First-principles data

Crystal, System, Method, Remark, Result
clean (111) surface of copper, "surface Cu atom (bonded to 9 Cu, and to O of the adsorbate; 0.1 Å above the adsorbate-free surface's top heavy atom; one of 4 alike) beside the adsorbed product of the step O2 → O* + O* (O2 dissociates at its O-O bond), surface concentration Γ = 1.14 nm⁻²", RPBE ΔSCF on r2SCAN+rVV10 geometries, the product may have lower forms, "binding energy of the Cu 2p3/2 photoemission line (zero at the Fermi level, calibrated using one measured line) 932.41 eV; ΔEB(Cu 2p3/2) relative to the substrate line -0.40 eV"
bare Cu2O(111), "surface Cu atom (bonded to O, and to Cl of the adsorbate; 0.7 Å below the adsorbate-free surface's top heavy atom; Cu-O 1.85 Å, Cu-adsorbate Cl 2.10 Å) beside reacted SiCl4 (split into Cl3Si (on Cu and O) and Cl (on Cu)), coverage 0.81 per nm²", HSE06 ΔSCF on r2SCAN+rVV10 geometries, "its lab check passed, but had no case like this; another termination may be more stable; the surface is metastable, as it has a lower form; includes a rearrangement of the slab; its calibration, in a metal, may not carry over; other products may be lower; less sure for a transition metal in a compound", BE(Cu 2p3/2) relative to E_vac of the surface prior to adsorption (single-line experimental calibration) 937.80 eV